First-principles data

amorphous In-Ga-Zn oxide (In:Ga:Zn = 3:1:1), O atom (of those within 4 Å) whose 1s level changes most at an O vacancy (charge +2) by LAK with a full core hole on r2SCAN geometries (remark: such values missed their lab check; a learned potential made the glass; some sites aren't minima in HSE06; some sites include a lasting rearrangement of the glass) -> 1σ(E$_{centroid}$) for O K-edge XAS over 34 sites 0.26 eV, spectral center of mass of the oxygen K-edge XAS within 528–548 eV, after 1 eV broadening and alignment to the measured ZnO peak, mean over the 5 oxygen sites whose bonded neighbors are 2 indium, 1 gallium and 1 zinc 538.26 eV, spectral center of mass of the oxygen K-edge XAS within 528–548 eV, after 1 eV broadening and alignment to the measured ZnO peak, mean over the 4 oxygen sites 3-fold coordinated by indium 538.09 eV, spectral center of mass of the oxygen K-edge XAS within 528–548 eV, after 1 eV broadening and alignment to the measured ZnO peak, mean over the 4 oxygen sites 4-fold coordinated by indium 538.03 eV, spectral center of mass of the oxygen K-edge XAS within 528–548 eV, after 1 eV broadening and alignment to the measured ZnO peak, mean over the 5 oxygen sites whose bonded neighbors are 1 indium, 1 gallium and 1 zinc 538.60 eV